Simulation summary

ScGaAl2O6 in Pm | GGA-PBEsol | mean atomic volume 10.4 Å³ per atom
TiIrSi2 in Pmn2_1 | revPBE (remark: doubtful: it includes the strain energy of another functional's geometry) | enthalpy of formation -0.57 eV per atom
Ba3Mo2O7 in I4/mmm | PET-OMat-S (machine-learned potential) | mean atomic volume 15.6 Å³ per atom
LaCo2BO6 in R32 | MACE-MPA-0 (machine-learned potential) | mean atomic volume 10.9 Å³ per atom
Sr2CaHf2O7 in I4mm, with the lattice vectors of Sr2CaTi2O7 | GGA-PBE | calculated Eg (direct) 3.967 eV
Mg5Co9Sb7 in P-6 | GGA-PBEsol | mean atomic volume 16.4 Å³ per atom
Hf3S4Se2, two-dimensional crystal | LDA | electron affinity χ 5.34 eV
MnCoNi2 in Pmmm | GGA-PBEsol (remark: not the ground state) | mean atomic volume 10.8 Å³ per atom
zinc blende Si0.5Ge0.5 in F-43m | GFN1-xTB (tight binding) | Hill-averaged shear modulus GH 39.32 GPa | E_Hill 100.7 GPa | energy relative to the Pmm2 phase 14.34 meV atom⁻¹ | Poisson's ratio from the Hill-averaged bulk and shear moduli 0.280 | empirical-model Hv 5.937 GPa
niobium carbide in P6_3/mmc | MS2 (remark: doubtful) | average Fermi velocity 4.286 10⁵ m/s
LaSc3N4 in Pm-3m, Imma ordering, 50% unlike pairs | GGA-PBEsol (remark: doubtful: it includes the strain energy of another functional's geometry) | enthalpy of formation -1.85 eV per atom
Li6CSe in P-6m2 | SCAN | enthalpy of formation -0.32 eV per atom